transition-state theory on rev-vdW-DF2//r2SCAN+rVV10 (no better than guessing on published processes) predicts that the initial uptake of bis(ethylcyclopentadienyl)ruthenium after the inhibitor diethyl disulfide (100 Pa; a layer with a one-molecule gap in each cell wherever it stays) on bare Ru(0001) versus amorphous Si3N4 with 4.3 NH2 and 4.3 NH per nm² (precursor gas at 10 Pa) (remark: this method missed its lab check on sticking probabilities; first steps on ideal surfaces, not a film's selectivity; one patch of a glass that a learned potential made; the slab has a lower form; this approach missed its lab check on selectivity; uptake on Ru(0001) is rough; uptake on Si3N4 is rough) has a log10 of the uptake rate on Ru(0001) over that on Si3N4 (150 °C) of 24.3, a log10 of the uptake rate on Ru(0001) over that on Si3N4 (250 °C) of 20.7 and a log10 of the uptake rate on Ru(0001) over that on Si3N4 (350 °C) of 18.0.